{"formula": "hydroxylated monoclinic ZrO₂(-111) (4.5 bridging OH per nm²) with adsorbed CF", "case": "non-dissociative adsorption, θ = 0.75 nm⁻²", "xc": "r2SCAN+rVV10", "remark": "at best metastable, as a reacted form is lower in r2SCAN+rVV10; a bond of the surface opens", "net charge of the adsorbed species by Bader partitioning [e]": 0.06, "adsorption-induced vacuum level shift [eV]": 0.50, "unsigned net spin moment of the adsorbate by Hirshfeld population analysis [μ_B]": 0.46}
{"formula": "HfCl₄ on clean AlN(10-10)", "case": "non-dissociative adsorption, θ = 1.08 nm⁻²", "xc": "r2SCAN+rVV10", "net charge of the adsorbed species by Bader partitioning [e]": -0.71, "adsorption-induced vacuum level shift [eV]": 0.25}
{"formula": "CH₂N on the (111) surface of rhodium", "xc": "rev-vdW-DF2", "net charge of the adsorbed species by Bader analysis [e]": -0.44, "Δφ on adsorption at 1.01 nm² per adsorbate [eV]": -0.42, "upper end of the adsorbate's harmonic vibrational spectrum [cm^-1]": 3079}
{"formula": "CH3C(C)CH3 adsorbed on Mo(110)", "xc": "rev-vdW-DF2", "net charge of the adsorbed species by Bader analysis [e]": -0.91, "Δφ on adsorption at 1.12 nm² per adsorbate [eV]": -0.42, "upper end of the adsorbate's harmonic vibrational spectrum [cm^-1]": 3002}
{"formula": "CH₃CCH₂ adsorbed on the Co/Si-terminated CoSi(100) surface", "xc": "rev-vdW-DF2", "net charge of the adsorbed species by Bader analysis [e]": -0.80, "Δφ on adsorption at 1.17 nm² per adsorbate [eV]": -0.24, "upper end of the adsorbate's harmonic vibrational spectrum [cm^-1]": 3072}
{"formula": "HexSH adsorbed on dried amorphous SiO2, with strained, exposed Si and 1.4 free OH per nm²", "case": "coverage 0.69 per nm², intact", "xc": "r2SCAN+rVV10", "remark": "one small patch, and a learned potential made the glass; the surface is metastable, as it has a lower form", "net charge of the adsorbed species by Bader partitioning [e]": 0.11, "adsorption-induced vacuum level shift [eV]": -0.70}
{"formula": "Mo(CO)₆ on W(110) precovered with 0.5 ML O in threefold hollow sites, (2×1) cell", "case": "non-dissociative adsorption, θ = 0.88 nm⁻²", "xc": "r2SCAN+rVV10", "remark": "at best metastable, as a reacted form is lower in r2SCAN+rVV10; a bond of the surface opens", "net charge of the adsorbed species by Bader partitioning [e]": -1.89, "ΔΦ [eV]": -0.13}
{"formula": "SiHN(CH3)2 adsorbed on Si-terminated hexagonal MoSi2(10-11)", "xc": "rev-vdW-DF2", "net charge of the adsorbed species by Bader analysis [e]": -0.35, "Δφ on adsorption at 1.07 nm² per adsorbate [eV]": -0.83, "upper end of the adsorbate's harmonic vibrational spectrum [cm^-1]": 3023}
{"formula": "BH2 adsorbed on Ir(111) precovered with 13.6 F per nm²", "case": "1.03 nm² cell", "xc": "rev-vdW-DF2", "net charge of the adsorbed species by Bader analysis [e]": 0.45, "Δφ on adsorption [eV]": -0.44, "upper end of the adsorbate's harmonic vibrational spectrum [cm^-1]": 2612}
{"formula": "Ru(cymene) adsorbed on Ru(10-11)", "case": "cymene: p-cymene", "xc": "rev-vdW-DF2", "net charge of the adsorbed species by Bader analysis [e]": 0.23, "Δφ on adsorption at 1.59 nm² per adsorbate [eV]": -1.03, "upper end of the adsorbate's harmonic vibrational spectrum [cm^-1]": 3118}
{"formula": "atomic Br adsorbed on bare cubic TaN(100), distorted", "case": "0.65 adsorbates per nm²", "xc": "r2SCAN+rVV10", "remark": "the thin slab distorts; the surface is metastable, as it has a lower form", "net charge of the adsorbed species by Bader partitioning [e]": -0.65, "ΔΦ [eV]": 0.48, "unsigned net spin moment of the adsorbate by Hirshfeld population analysis [μ_B]": 0.00}
{"formula": "thiophene adsorbed on amorphous Si2N2O with 1.7 NH2, 3.4 OH and 3.4 NH per nm²", "case": "non-dissociative adsorption, θ = 0.85 nm⁻²", "xc": "r2SCAN+rVV10", "remark": "one small patch, and a learned potential made the glass; the surface is metastable, as it has a lower form", "net charge of the adsorbed species by Bader partitioning [e]": 0.03, "adsorption-induced vacuum level shift [eV]": -0.01}
{"formula": "atomic F adsorbed on Al-terminated RuAl(100) precovered with 7.4 C per nm²", "case": "1.07 nm² cell", "xc": "rev-vdW-DF2", "remark": "the surface itself rearranges; the layer rearranges into a lower form than its reference; the layer has a lower arrangement that the search missed; the search may have missed a lower arrangement of the layer", "net charge of the adsorbed species by Bader analysis [e]": -0.92, "Δφ on adsorption [eV]": 0.27, "upper end of the adsorbate's harmonic vibrational spectrum [cm^-1]": 544}
{"formula": "SiH3 adsorbed on TiN(111), with a full layer of NH in the places of the next N", "case": "coverage 1.08 per nm², intact", "xc": "r2SCAN+rVV10", "remark": "an idealized termination", "net charge of the adsorbed species by Bader partitioning [e]": 0.77, "ΔΦ [eV]": 0.35, "unsigned net spin moment of the adsorbate by Hirshfeld population analysis [μ_B]": 0.00}
{"formula": "Si(CH3)2(N(C(CH3)(NCH3))(CH3)) adsorbed on Cu(111)", "xc": "rev-vdW-DF2", "net charge of the adsorbed species by Bader analysis [e]": -0.02, "Δφ on adsorption at 0.9 nm² per adsorbate [eV]": -1.51, "upper end of the adsorbate's harmonic vibrational spectrum [cm^-1]": 3079}
{"formula": "InMe3 adsorbed on fluorinated α-Al2O3(0001), with 15.3 bridging F per nm²", "case": "coverage 0.73 per nm², intact", "xc": "r2SCAN+rVV10", "net charge of the adsorbed species by Bader partitioning [e]": 0.04, "adsorption-induced vacuum level shift [eV]": 0.02}